First-principles data

niobium germanide (Nb3Ge2) [P4/mbm, no. 127], (100) slab, 13.6 Å film
functional: HSE06
remark: doubtful: it includes the strain energy of another functional's geometry
γ_surf: 2.31 J m-2

lithium ruthenium oxide (LiRuO3) [R-3c, no. 167], (11-20) slab, 7.6 Å film
functional: PBEsol
γ_surf: 1.27 J m-2

potassium copper telluride (KCuTe) [P-6m2, no. 187], (11-20) slab, 6.6 Å film
functional: r²SCAN+SOC
remark: doubtful: it includes the strain energy of another functional's geometry
γ_surf: 0.36 J m-2

Ca-Mg-In compound CaMgIn [Pnma, no. 62], (001) slab, 4.4 Å film
functional: HSE06
remark: doubtful: it includes the strain energy of another functional's geometry
γ_surf: 0.74 J m-2